| formula | case | theory | remark | mean bond distance of the stretching bonds [Å] |
|---|---|---|---|---|
| clean Si(001)-(2×1) surface | band of the Si-P stretch of PH2 bonded to Si (mixed with the skeletal bend at Si bonded to C, P and two Si; skeletal bend at CH bonded to three Si; one mode per cell) at the reacting site after the step PH3(g) → PH2* + H* (at the two atoms of one dimer (bare Si and bare C)), 2.4 nm² supercell | rev-vdW-DF2 | the product may have lower forms | 2.285 |
| (101) surface of α-cristobalite SiO2 with 4.9 Q³ silanols/nm² | band of the antisymmetric Hf-O stretch of OH bonded to Hf (one mode per cell) at the reacting site before the step Hf-O-H* + SiH3(NiPr2) → Hf-O-SiH3* + HNiPr2 (earlier: HfCl4 binds at O-H and loses Cl as HCl, then H2O replaces the grafted group's Cl with OH, releasing HCl (three times)), 1.6 nm² supercell | rev-vdW-DF2 | - | 2.037 |